Simulation summary

Calculations on Sn₅SiO₄(PO₄)₂ (space group Cc, #9) with r2SCAN+rVV10 yield a shear modulus μ of 18.8 GPa and a modulus of elasticity in tension of 43 GPa.

With a constant relaxation time in r2SCAN with spin-orbit coupling, we obtain for Li₂TbTl (space group Fm3̄m, #225) (temperature: 300) an undoped Seebeck coefficient at 300 K of -21 μV/K.

Calculations on YMgSn (space group Pnma) with r2SCAN yield a volume per atom of 25.4 Å³/atom.

Calculations on RbOH (space group Cmc21) with PBEsol yield a thermal pressure coefficient at 300 K (PBEsol) of 3.63 MPa/K and an adiabatic temperature rise per unit pressure at 300 K (PBEsol) of 21.9 K/GPa.

With r2SCAN+rVV10, we obtain for PdSiAs (space group P2₁3, #198) a formation energy per atom of -0.17 eV/atom.

Calculations on GaSnO(BO3) (space group P1) with r2SCAN+rVV10 yield a formation energy per atom of -2.00 eV/atom.

Calculations on Zr2Ag (space group I4/mmm) with r2SCAN yield an electron-phonon resistivity at 300 K of 26.6 micro-ohm cm.

With r2SCAN, we obtain for Ba(N₃)Br (space group P4/nmm, #129) a formation energy per atom of -0.93 eV/atom.

Calculations on CdSb8As (space group R3m) with r2SCAN+rVV10, from the optical spectrum yield an intraband plasma frequency of 2.67 eV.

With r2SCAN, we obtain for AlRh(BO₃)₂ (space group R3̄, #148) (temperature: 300, grain: 20) a lattice thermal conductivity along the most conductive direction at 300 K (BTE, r2SCAN) of 47.46 W/mK, an average LTC at 300 K excluding isotope scattering, from r2SCAN Boltzmann transport calculations of 43.70 W/mK, a fractional four-phonon contribution to the inverse lifetime of heat-carrying phonons at 300 K from Boltzmann transport theory at the r2SCAN level of 2 % and a cutoff MFP giving half of the total lattice thermal conductivity at 300 K by the BTE with the r2SCAN meta-GGA of 111.4 nm.

With r2SCAN, we obtain for LiNbWO₆ (space group R3, #146) a maximum phonon frequency ω_max at the Gamma point (no NAC) of 977 1/cm, a phonon frequency ω of the strongest Raman-active mode with 120 < ω < 400 cm⁻¹ of 127 1/cm, a Raman scattering efficiency of the strongest peak in the 120–400 cm⁻¹ range of 1668.6 10⁻⁹ per cm and steradian, a total Raman efficiency S_tot in the 120–400 cm⁻¹ window without LO lines of 6511.8 10⁻⁹ per cm and steradian and an area of the dominant Raman band in the 120–400 cm⁻¹ window normalised to the whole-spectrum area of 17 %.

Calculations on BaSe2 (space group C2/c) with r2SCAN+rVV10 yield an electron DOS mass of 0.81 m_0, an effective electron mass m_n* in the direction of lowest mass of 0.13 m_0, a heaviest principal electron mass of 5.39 m_0, an energy of the next band above the CBM at the same k-point, relative to the CBM of 0.29 eV, a density of states effective mass of holes m_dh of 3.90 m_0 and a smallest principal effective mass of holes of 0.81 m_0.

With r2SCAN, harmonic, we obtain for PdBi (space group P63/mmc) a lowest zone-centre optical mode frequency calculated with r2SCAN (negative if imaginary) of 86 1/cm, a r2SCAN frequency of the highest-lying Γ phonon before the LO-TO correction of 170 1/cm, a lowest phonon frequency at cell-doubling wave vectors from r2SCAN (negative values denote imaginary modes) of 42 1/cm, a max. imag. phonon freq. (r2SCAN, listed as negative, 0 if none) of 0 1/cm, a highest phonon frequency calculated with r2SCAN of 179 1/cm and an average phonon frequency ⟨ω⟩ calculated with r2SCAN of 93 1/cm.

Calculations on RbVTeO6 (space group P41) with r2SCAN (remark: without LO-TO splitting) yield a top zone-centre optical mode of 919 1/cm.

Calculations on Tl₄HgTe₃ (space group I4/mcm, #140) with r2SCAN+rVV10 yield a volume per atom of 30.7 Å³/atom.

With r2SCAN, we obtain for Na2SiN2 (space group Ibam) an electronic contribution to the dielectric constant of 3.43, a min. optical phonon freq. of 54 1/cm, a highest zone-centre vibrational frequency including the LO shift of 918 1/cm and a 1/ε_∞ − 1/ε_0 of 0.249.